DFT results

Formula; Symmetry; System; Functional; Result
Co2B; No. 140; As on the Co site, 1 out of 16; HSE06 hybrid DFT; "DOS near E_F (about ±0.4 eV) 0.181 states/eV per atom; electron spin polarization in an energy window around E_F 33.31 %; total magnetization of the cell 22 μB; maximum site-projected spin moment 1.942 μB"
Al6Ga2Sr; No. 123; Ge on the Al site (site 2 of 3), 1 out of 24; HISS+SOC; DOS near E_F (about ±0.4 eV) 0.351 states/eV per atom
La2Ni4AlP3; P-4m2; neutral La vacancy, 30-atom cell; r2SCAN+SOC; DOS near E_F (about ±0.4 eV) 0.580 states/eV per atom
Pt5S4Se3Te3; No. 156; -; rVV10; DOS near E_F (about ±0.4 eV) 0.317 states/eV per atom